DFT results

- SiO2(101) (α-cristobalite, 4.9 single silanols/nm²), reaction O-AlMeCl* + H2O → O-AlMe(OH)* + HCl (co-reactant's ligand exchange; following O-H* + AlMe2Cl → O-AlMeCl* + CH4; the grafted Al is bonded to one O and one OH of the surface), 1.63 nm² supercell: r2SCAN+rVV10 zero-point correction to the barrier height measured from the adsorbed reactants -0.03 eV, ZPE contribution to the barrier height measured from the separated reactants 0.08 eV, vibrational zero-point energy of the separated products relative to the separated reactants -0.06 eV
- amorphous Si3N4 surface with 4.3 F/nm² and 4.3 NH/nm², etch step (*N)3SiF + Cl(g) → (*N)2SiClF + *N• (Cl• breaking the Si-N back bond, from the Si side), one Si whose initial neighbour distances are F 1.58, N 1.73, N 1.77, N 1.80 Å, with the 1.80 Å bond the one that breaks, in a 1.16 nm² cell: r2SCAN+rVV10 (remark: one patch of a glass that a learned potential made; one site of one small amorphous model; the surface is metastable, as it has a lower form) ΔZPE‡ (relative to the adsorbed state) -0.05 eV
- clean Ge(001)-(2×1), reaction PH2C(CH3)3(g) → PHC(CH3)3* + H* (dissociative adsorption) at the two atoms of one dimer (bare Ge and bare Ge), 2.56 nm² surface cell: r2SCAN+rVV10 ΔZPE‡ (transition state minus adsorbed state) -0.11 eV, zero-point vibrational energy (ZPVE) correction to the TS energy, relative to the separated reactants -0.07 eV, ZPE correction to the adsorption energy of the unreacted adsorbed state 0.04 eV, ZPE contribution to the overall reaction energy, from the separated reactants to the product -0.01 eV